Relaxed structures from a DFT study of Si on Ir's site at the 1/2⟨110⟩ 60° dislocation in Ir (Fm-3m)

They can include metastable forms and reference structures, such as a clean host or a free molecule. Learned potentials proposed many of the starting structures, and made any amorphous part.

The defect in the dipole's cell (Ir629Si), relaxed in PBEsol with the first 420 atoms held:
630
Lattice="41.2196 0 -0.6772 1.2199 26.5685 0.7014 0 0 8.1259" pbc="T T T"
Ir 24.336 1.26 -0.314
Ir 35.643 3.057 -0.193
Ir 30.854 3.17 -0.224
Ir 26.027 3.374 -0.24
Ir 32.51 5.323 -0.163
Ir 27.737 5.492 -0.171
Ir 22.82 5.698 -0.175
Ir 40.429 3.069 -0.131
Ir 37.247 5.254 -0.142
Ir 34.148 7.5 -0.118
Ir 38.822 7.468 -0.115
Ir 29.502 7.641 -0.119
Ir 24.94 7.872 -0.109
Ir 20.484 8.04 -0.073
Ir 26.536 10.019 -0.053
Ir 16.011 7.983 0.024
Ir 21.998 10.23 -0.01
Ir 23.564 12.403 0.025
Ir 17.475 10.246 0.074
Ir 19.005 12.484 0.07
Ir 15.953 14.682 0.139
Ir 20.551 14.695 0.09
Ir 22.118 16.889 0.12
Ir 12.946 10.178 0.213
Ir 14.444 12.432 0.158
Ir 11.351 14.57 0.23
Ir 23.715 19.074 0.159
Ir 11.497 7.925 0.259
Ir 9.859 12.287 0.304
Ir 23.893 25.694 0.313
Ir 8.376 9.992 0.387
Ir 5.27 12.09 0.448
Ir 6.76 14.384 0.36
Ir 2.274 7.549 0.544
Ir 6.922 7.704 0.468
Ir 3.773 9.811 0.503
Ir 2.463 0.949 0.604
Ir 3.997 3.19 0.607
Ir 0.762 5.301 0.563
Ir 5.506 5.436 0.586
Ir 7.292 1.122 0.678
Ir 8.803 3.365 0.669
Ir 10.305 5.602 0.677
Ir 12.145 1.304 0.775
Ir 17.028 1.386 0.948
Ir 13.699 3.519 0.879
Ir 21.9 1.357 1.022
Ir 18.641 3.585 1.041
Ir 26.766 1.15 1.052
Ir 33.252 3.097 1.143
Ir 28.447 3.265 1.122
Ir 23.597 3.489 1.104
Ir 15.245 5.711 1.092
Ir 38.034 3.048 1.187
Ir 34.88 5.274 1.2
Ir 39.614 5.263 1.228
Ir 30.131 5.398 1.186
Ir 25.317 5.599 1.183
Ir 20.22 5.746 1.175
Ir 36.484 7.469 1.239
Ir 41.159 7.496 1.235
Ir 31.819 7.558 1.235
Ir 27.206 7.746 1.238
Ir 18.258 8.008 1.315
Ir 22.705 7.995 1.259
Ir 24.265 10.141 1.319
Ir 19.733 10.259 1.379
Ir 25.842 12.299 1.363
Ir 21.284 12.469 1.398
Ir 22.851 14.649 1.43
Ir 5.482 23.209 1.39
Ir 6.988 25.452 1.382
Ir 13.752 7.978 1.495
Ir 15.216 10.219 1.49
Ir 16.726 12.467 1.462
Ir 13.652 14.636 1.533
Ir 18.251 14.704 1.465
Ir 15.171 16.891 1.512
Ir 19.802 16.921 1.481
Ir 12.038 19.034 1.535
Ir 16.707 19.131 1.51
Ir 21.382 19.122 1.511
Ir 8.789 21.141 1.481
Ir 13.537 21.285 1.504
Ir 18.272 21.353 1.531
Ir 10.291 23.387 1.456
Ir 15.081 23.522 1.514
Ir 11.82 25.629 1.454
Ir 12.154 12.372 1.579
Ir 9.054 14.484 1.645
Ir 10.546 16.768 1.584
Ir 7.398 18.868 1.626
Ir 23.007 21.306 1.554
Ir 24.653 23.467 1.613
Ir 19.867 23.557 1.579
Ir 16.652 25.742 1.564
Ir 21.483 25.749 1.647
Ir 9.222 7.81 1.74
Ir 10.664 10.097 1.656
Ir 7.565 12.187 1.735
Ir 5.95 16.577 1.71
Ir 26.309 25.604 1.682
Ir 6.079 9.893 1.807
Ir 4.466 14.286 1.794
Ir 0.049 0.886 1.904
Ir 1.602 3.119 1.934
Ir 3.131 5.362 1.928
Ir 4.603 7.618 1.871
Ir 1.461 9.747 1.895
Ir 2.972 12.011 1.86
Ir 4.875 1.031 1.997
Ir 6.399 3.274 1.99
Ir 7.892 5.521 1.958
Ir 9.719 1.218 2.072
Ir 11.224 3.461 2.081
Ir 14.583 1.353 2.225
Ir 19.468 1.397 2.347
Ir 16.165 3.555 2.34
Ir 12.782 5.647 2.277
Ir 24.336 1.26 2.395
Ir 21.138 3.581 2.435
Ir 35.643 3.057 2.515
Ir 30.854 3.17 2.485
Ir 26.027 3.374 2.469
Ir 32.51 5.323 2.546
Ir 27.737 5.492 2.538
Ir 17.706 5.741 2.507
Ir 22.82 5.698 2.534
Ir 40.429 3.069 2.577
Ir 37.247 5.254 2.567
Ir 34.148 7.5 2.59
Ir 38.822 7.468 2.594
Ir 29.502 7.641 2.589
Ir 24.94 7.872 2.6
Ir 20.484 8.04 2.636
Ir 16.011 7.983 2.732
Ir 26.536 10.019 2.656
Ir 21.998 10.23 2.698
Ir 23.564 12.403 2.733
Ir 4.559 25.355 2.693
Ir 17.475 10.246 2.783
Ir 19.005 12.484 2.778
Ir 15.953 14.682 2.848
Ir 20.551 14.695 2.799
Ir 17.486 16.921 2.847
Ir 22.118 16.889 2.828
Ir 6.395 21.055 2.807
Ir 11.166 21.22 2.848
Ir 7.888 23.301 2.78
Ir 12.688 23.464 2.837
Ir 9.407 25.544 2.772
Ir 12.946 10.178 2.922
Ir 14.444 12.432 2.867
Ir 11.351 14.57 2.938
Ir 12.857 16.839 2.896
Ir 9.711 18.96 2.923
Ir 14.371 19.093 2.871
Ir 19.045 19.142 2.863
Ir 23.715 19.074 2.867
Ir 15.905 21.333 2.87
Ir 20.639 21.343 2.898
Ir 17.475 23.554 2.904
Ir 14.233 25.7 2.857
Ir 11.497 7.925 2.968
Ir 9.859 12.287 3.013
Ir 8.244 16.68 2.993
Ir 22.258 23.529 2.953
Ir 23.893 25.694 3.022
Ir 19.07 25.762 2.969
Ir 8.376 9.992 3.096
Ir 6.76 14.384 3.069
Ir 5.106 18.754 3.079
Ir 6.922 7.704 3.177
Ir 3.773 9.811 3.212
Ir 5.27 12.09 3.156
Ir 2.463 0.949 3.312
Ir 3.997 3.19 3.316
Ir 0.762 5.301 3.272
Ir 5.506 5.436 3.295
Ir 2.274 7.549 3.253
Ir 7.292 1.122 3.386
Ir 8.803 3.365 3.377
Ir 10.305 5.602 3.386
Ir 12.145 1.304 3.484
Ir 13.699 3.519 3.587
Ir 17.028 1.386 3.657
Ir 21.9 1.357 3.731
Ir 18.641 3.585 3.749
Ir 26.766 1.15 3.761
Ir 28.447 3.265 3.831
Ir 23.597 3.489 3.813
Ir 15.245 5.711 3.801
Ir 38.034 3.048 3.895
Ir 33.252 3.097 3.852
Ir 34.88 5.274 3.908
Ir 39.614 5.263 3.937
Ir 30.131 5.398 3.894
Ir 25.317 5.599 3.892
Ir 20.22 5.746 3.883
Ir 36.484 7.469 3.947
Ir 41.159 7.496 3.944
Ir 31.819 7.558 3.943
Ir 27.206 7.746 3.947
Ir 18.258 8.008 4.023
Ir 22.705 7.995 3.968
Ir 24.265 10.141 4.028
Ir 19.733 10.259 4.088
Ir 25.842 12.299 4.071
Ir 21.284 12.469 4.106
Ir 22.851 14.649 4.139
Ir 5.482 23.209 4.098
Ir 6.988 25.452 4.091
Ir 13.752 7.978 4.203
Ir 15.216 10.219 4.199
Ir 16.726 12.467 4.17
Ir 13.652 14.636 4.241
Ir 18.251 14.704 4.174
Ir 15.171 16.891 4.221
Ir 19.802 16.921 4.19
Ir 12.038 19.034 4.244
Ir 16.707 19.132 4.218
Ir 21.382 19.122 4.219
Ir 8.789 21.141 4.19
Ir 13.537 21.285 4.213
Ir 18.272 21.353 4.239
Ir 10.291 23.387 4.164
Ir 15.081 23.522 4.222
Ir 11.82 25.629 4.163
Ir 12.154 12.372 4.288
Ir 10.546 16.768 4.292
Ir 7.398 18.868 4.335
Ir 23.007 21.306 4.263
Ir 24.653 23.467 4.322
Ir 19.867 23.557 4.287
Ir 16.652 25.742 4.273
Ir 9.222 7.81 4.449
Ir 10.664 10.097 4.365
Ir 7.565 12.187 4.444
Ir 9.054 14.484 4.353
Ir 5.95 16.577 4.419
Ir 26.309 25.604 4.39
Ir 21.483 25.749 4.355
Ir 6.079 9.893 4.516
Ir 4.466 14.286 4.503
Ir 0.049 0.886 4.613
Ir 1.602 3.119 4.642
Ir 3.131 5.362 4.637
Ir 4.603 7.618 4.579
Ir 1.461 9.747 4.604
Ir 2.972 12.011 4.569
Ir 4.875 1.031 4.705
Ir 6.399 3.274 4.699
Ir 7.892 5.521 4.667
Ir 9.719 1.218 4.78
Ir 11.224 3.461 4.79
Ir 14.583 1.353 4.933
Ir 16.165 3.555 5.048
Ir 12.782 5.647 4.985
Ir 24.336 1.26 5.103
Ir 19.468 1.397 5.056
Ir 21.138 3.581 5.144
Ir 35.643 3.057 5.224
Ir 30.854 3.17 5.194
Ir 26.027 3.374 5.178
Ir 27.737 5.492 5.246
Ir 17.706 5.741 5.216
Ir 22.82 5.698 5.243
Ir 40.429 3.069 5.286
Ir 32.51 5.323 5.254
Ir 37.247 5.254 5.275
Ir 34.148 7.5 5.299
Ir 38.822 7.468 5.302
Ir 29.502 7.641 5.298
Ir 24.94 7.872 5.308
Ir 20.484 8.04 5.344
Ir 16.011 7.983 5.441
Ir 26.536 10.019 5.365
Ir 21.998 10.23 5.407
Ir 23.564 12.403 5.442
Ir 4.559 25.355 5.402
Ir 17.475 10.246 5.492
Ir 19.005 12.484 5.487
Ir 20.551 14.695 5.508
Ir 22.118 16.889 5.537
Ir 6.395 21.055 5.516
Ir 7.888 23.301 5.489
Ir 12.688 23.464 5.546
Ir 9.407 25.544 5.481
Ir 12.946 10.178 5.63
Ir 14.444 12.432 5.576
Ir 11.351 14.57 5.647
Ir 15.953 14.682 5.556
Ir 12.857 16.839 5.605
Ir 17.486 16.921 5.556
Ir 9.711 18.96 5.631
Ir 14.371 19.093 5.58
Ir 19.045 19.142 5.572
Ir 23.715 19.074 5.576
Ir 11.166 21.22 5.557
Ir 15.905 21.333 5.579
Ir 20.639 21.343 5.607
Ir 17.475 23.554 5.613
Ir 14.233 25.7 5.565
Ir 11.497 7.925 5.676
Ir 9.859 12.287 5.722
Ir 8.244 16.68 5.702
Ir 22.258 23.529 5.662
Ir 23.893 25.694 5.73
Ir 19.07 25.762 5.678
Ir 8.376 9.992 5.804
Ir 6.76 14.384 5.778
Ir 5.106 18.754 5.788
Ir 6.922 7.704 5.885
Ir 3.773 9.811 5.921
Ir 5.27 12.09 5.865
Ir 2.463 0.949 6.021
Ir 3.997 3.19 6.024
Ir 0.762 5.301 5.981
Ir 5.506 5.436 6.003
Ir 2.274 7.549 5.961
Ir 7.292 1.122 6.095
Ir 8.803 3.365 6.086
Ir 10.305 5.602 6.094
Ir 12.145 1.304 6.192
Ir 13.699 3.519 6.296
Ir 17.028 1.386 6.366
Ir 21.9 1.357 6.439
Ir 26.766 1.15 6.47
Ir 28.447 3.265 6.539
Ir 23.597 3.489 6.521
Ir 18.641 3.585 6.458
Ir 15.245 5.711 6.509
Ir 38.034 3.048 6.604
Ir 33.252 3.097 6.561
Ir 34.88 5.274 6.617
Ir 39.614 5.263 6.645
Ir 30.131 5.398 6.603
Ir 25.317 5.599 6.6
Ir 20.22 5.746 6.592
Ir 36.484 7.469 6.656
Ir 41.159 7.496 6.652
Ir 31.819 7.558 6.652
Ir 27.206 7.746 6.655
Ir 18.258 8.008 6.732
Ir 22.705 7.995 6.677
Ir 24.265 10.141 6.737
Ir 19.733 10.259 6.796
Ir 25.842 12.299 6.78
Ir 21.284 12.469 6.815
Ir 22.851 14.649 6.848
Ir 5.482 23.209 6.807
Ir 6.988 25.452 6.799
Ir 13.752 7.978 6.912
Ir 15.216 10.219 6.908
Ir 16.726 12.467 6.879
Ir 18.251 14.704 6.882
Ir 15.171 16.891 6.929
Ir 19.802 16.921 6.899
Ir 16.707 19.132 6.927
Ir 21.382 19.122 6.928
Ir 8.789 21.141 6.899
Ir 13.537 21.285 6.922
Ir 18.272 21.353 6.948
Ir 10.291 23.387 6.873
Ir 15.081 23.522 6.931
Ir 11.82 25.629 6.871
Ir 12.154 12.372 6.997
Ir 13.652 14.636 6.95
Ir 10.546 16.768 7.001
Ir 7.398 18.868 7.043
Ir 12.038 19.034 6.952
Ir 23.007 21.306 6.971
Ir 24.653 23.467 7.03
Ir 19.867 23.557 6.996
Ir 16.652 25.742 6.982
Ir 10.664 10.097 7.074
Ir 9.054 14.484 7.062
Ir 5.95 16.577 7.128
Ir 26.309 25.604 7.099
Ir 21.483 25.749 7.064
Ir 9.222 7.81 7.158
Ir 6.079 9.893 7.224
Ir 7.565 12.187 7.153
Ir 4.466 14.286 7.211
Ir 0.049 0.886 7.322
Ir 3.131 5.362 7.346
Ir 4.603 7.618 7.288
Ir 1.461 9.747 7.313
Ir 2.972 12.011 7.277
Ir 4.875 1.031 7.414
Ir 1.602 3.119 7.351
Ir 6.399 3.274 7.407
Ir 7.892 5.521 7.376
Ir 9.719 1.218 7.489
Ir 11.224 3.461 7.498
Ir 14.583 1.353 7.642
Ir 12.782 5.647 7.694
Ir 19.468 1.397 7.765
Ir 16.165 3.555 7.757
Ir 21.138 3.581 7.852
Ir 17.706 5.741 7.925
Ir 4.559 25.355 8.11
Ir 6.395 21.055 8.225
Ir 7.888 23.301 8.198
Ir 9.407 25.544 8.19
Ir 12.857 16.839 8.313
Ir 17.486 16.921 8.265
Ir 9.711 18.96 8.34
Ir 14.371 19.093 8.289
Ir 19.045 19.142 8.28
Ir 11.166 21.22 8.266
Ir 15.905 21.333 8.287
Ir 20.639 21.343 8.316
Ir 12.688 23.464 8.254
Ir 17.475 23.554 8.321
Ir 14.233 25.7 8.274
Ir 8.244 16.68 8.411
Ir 22.258 23.529 8.371
Ir 19.07 25.762 8.387
Ir 5.106 18.754 8.497
Ir 34.019 0.87 -0.259
Ir 29.191 1.04 -0.291
Ir 38.843 0.851 -0.191
Ir 35.734 9.692 -0.085
Ir 40.366 9.703 -0.112
Ir 31.112 9.808 -0.073
Ir 37.292 11.898 -0.063
Ir 38.82 14.137 -0.054
Ir 40.331 16.384 -0.079
Ir 41.794 18.63 -0.05
Ir 32.692 11.978 -0.036
Ir 28.12 12.187 -0.006
Ir 34.266 14.151 0
Ir 29.713 14.358 0.035
Ir 35.819 16.349 0.02
Ir 25.147 14.572 0.064
Ir 31.305 16.527 0.084
Ir 26.733 16.743 0.108
Ir 37.199 18.633 0.154
Ir 32.991 18.683 0.175
Ir 28.352 18.904 0.162
Ir 35.159 20.756 0.244
Ir 30.173 21.049 0.213
Ir 25.383 21.239 0.207
Ir 40.236 20.881 0.27
Ir 36.798 22.99 0.342
Ir 31.905 23.162 0.287
Ir 27.056 23.379 0.269
Ir 28.732 25.498 0.339
Ir 3.66 16.478 0.444
Ir 38.456 25.206 0.429
Ir 33.599 25.272 0.373
Ir 2.171 14.213 0.514
Ir 41.781 23.074 0.465
Ir 0.67 11.954 0.551
Ir 36.428 0.844 1.121
Ir 31.611 0.939 1.077
Ir 33.42 9.736 1.275
Ir 38.052 9.678 1.258
Ir 28.819 9.908 1.289
Ir 34.99 11.924 1.307
Ir 39.59 11.915 1.263
Ir 30.404 12.082 1.334
Ir 36.543 14.12 1.33
Ir 41.102 14.163 1.252
Ir 38.064 16.369 1.326
Ir 3.973 20.984 1.347
Ir 2.132 25.278 1.273
Ir 31.984 14.231 1.372
Ir 27.433 14.47 1.405
Ir 33.565 16.383 1.405
Ir 29.027 16.638 1.45
Ir 39.516 18.626 1.394
Ir 24.43 16.829 1.468
Si 35.077 18.609 1.528
Ir 30.662 18.791 1.503
Ir 26.042 19.001 1.513
Ir 32.595 20.94 1.576
Ir 37.798 20.88 1.599
Ir 27.771 21.153 1.566
Ir 29.47 23.276 1.632
Ir 34.352 23.022 1.669
Ir 39.333 23.048 1.747
Ir 36.024 25.212 1.748
Ir 31.161 25.386 1.705
Ir 40.913 25.245 1.847
Ir 1.381 16.412 1.884
Ir 2.834 18.654 1.853
Ir 34.019 0.871 2.449
Ir 29.191 1.041 2.417
Ir 1.48 20.938 2.425
Ir 38.849 0.855 2.518
Ir 35.734 9.692 2.622
Ir 40.366 9.703 2.598
Ir 31.112 9.809 2.635
Ir 37.293 11.895 2.638
Ir 38.819 14.14 2.649
Ir 40.329 16.385 2.628
Ir 41.796 18.627 2.644
Ir 32.692 11.978 2.677
Ir 28.12 12.185 2.701
Ir 34.267 14.159 2.707
Ir 29.712 14.358 2.744
Ir 35.807 16.374 2.713
Ir 3.048 23.115 2.668
Ir 25.147 14.572 2.772
Ir 31.3 16.519 2.788
Ir 26.733 16.742 2.815
Ir 37.235 18.619 2.782
Ir 32.94 18.655 2.83
Ir 28.354 18.904 2.859
Ir 35.268 20.844 2.948
Ir 30.175 21.048 2.922
Ir 25.382 21.239 2.915
Ir 40.245 20.884 2.982
Ir 36.842 23.018 3.047
Ir 31.902 23.158 2.994
Ir 27.056 23.379 2.979
Ir 28.733 25.498 3.048
Ir 38.467 25.215 3.136
Ir 33.597 25.272 3.078
Ir 2.171 14.212 3.223
Ir 3.662 16.479 3.153
Ir 41.782 23.076 3.177
Ir 0.67 11.954 3.261
Ir 36.43 0.845 3.83
Ir 31.613 0.935 3.788
Ir 33.42 9.736 3.983
Ir 38.051 9.684 3.969
Ir 28.818 9.905 3.998
Ir 34.991 11.918 4.014
Ir 39.589 11.918 3.972
Ir 30.4 12.073 4.043
Ir 36.547 14.115 4.033
Ir 41.101 14.164 3.958
Ir 38.072 16.365 4.034
Ir 2.132 25.278 3.982
Ir 31.986 14.238 4.079
Ir 27.433 14.468 4.113
Ir 33.559 16.396 4.121
Ir 39.535 18.619 4.088
Ir 3.97 20.983 4.057
Ir 29.02 16.633 4.157
Ir 24.431 16.829 4.177
Ir 35.081 18.55 4.241
Ir 30.635 18.787 4.207
Ir 26.051 19.001 4.224
Ir 32.619 20.939 4.284
Ir 37.773 20.864 4.307
Ir 27.767 21.151 4.275
Ir 29.467 23.274 4.34
Ir 34.342 23.039 4.375
Ir 31.158 25.388 4.414
Ir 39.317 23.045 4.453
Ir 36.029 25.215 4.457
Ir 1.38 16.412 4.591
Ir 2.827 18.654 4.566
Ir 40.908 25.241 4.556
Ir 29.189 1.041 5.126
Ir 1.467 20.934 5.132
Ir 34.019 0.871 5.159
Ir 38.848 0.855 5.227
Ir 35.735 9.69 5.331
Ir 40.367 9.705 5.306
Ir 31.113 9.808 5.344
Ir 37.289 11.912 5.35
Ir 40.332 16.38 5.336
Ir 32.691 11.98 5.384
Ir 28.118 12.183 5.41
Ir 34.266 14.149 5.416
Ir 38.823 14.141 5.358
Ir 35.833 16.322 5.436
Ir 41.773 18.63 5.369
Ir 3.042 23.113 5.376
Ir 29.712 14.354 5.454
Ir 25.147 14.572 5.481
Ir 31.291 16.517 5.501
Ir 26.733 16.744 5.525
Ir 37.313 18.572 5.5
Ir 32.86 18.653 5.557
Ir 28.374 18.904 5.577
Ir 30.18 21.051 5.63
Ir 25.38 21.24 5.624
Ir 35.222 20.862 5.656
Ir 40.225 20.884 5.691
Ir 31.895 23.161 5.703
Ir 27.056 23.379 5.687
Ir 36.831 23.012 5.764
Ir 38.463 25.214 5.848
Ir 33.602 25.262 5.788
Ir 28.732 25.498 5.756
Ir 2.17 14.213 5.932
Ir 3.66 16.477 5.861
Ir 41.78 23.072 5.886
Ir 0.67 11.954 5.969
Ir 36.429 0.844 6.538
Ir 31.611 0.939 6.494
Ir 33.42 9.735 6.693
Ir 38.05 9.686 6.674
Ir 28.817 9.905 6.707
Ir 34.991 11.916 6.724
Ir 39.589 11.918 6.68
Ir 30.399 12.071 6.75
Ir 36.547 14.109 6.744
Ir 41.101 14.163 6.67
Ir 2.131 25.277 6.691
Ir 31.985 14.236 6.792
Ir 27.433 14.469 6.823
Ir 33.558 16.389 6.826
Ir 38.079 16.359 6.751
Ir 35.098 18.507 6.804
Ir 39.528 18.625 6.83
Ir 3.974 20.984 6.765
Ir 29.02 16.635 6.871
Ir 24.43 16.829 6.886
Ir 30.647 18.793 6.939
Ir 26.048 19.001 6.928
Ir 32.606 20.938 6.977
Ir 37.77 20.854 7.004
Ir 27.773 21.151 6.982
Ir 29.472 23.276 7.05
Ir 34.345 23.032 7.091
Ir 31.16 25.388 7.121
Ir 39.31 23.04 7.161
Ir 36.027 25.211 7.167
Ir 1.38 16.413 7.299
Ir 2.83 18.654 7.267
Ir 40.905 25.24 7.264
Ir 1.483 20.937 7.842
Ir 3.048 23.114 8.085
